r²SCAN with HSE06 band edges run on half-Heusler ZrNiSn in F-43m, indium incorporated on the tin sublattice finished: trap level Et − Ev (0/1−) = 0.03 eV, trap depth Ec − Et (0/1−) = 0.55 eV